First-principles data

formula & symmetry & method & result \\
\hline
K2LiTaSe4 & Fddd & r²SCAN+rVV10 & energy above hull 0.0 meV/atom; cohesive energy 4.10 eV/atom; density 4.05 g/cm³; formation energy with spin-orbit coupling -1.275 eV/atom \\
Ag6BrF7 & R3 & DFT-r2SCAN & energy above hull 43 meV/atom; cohesive energy 2.86 eV/atom; density 6.42 g/cm³ \\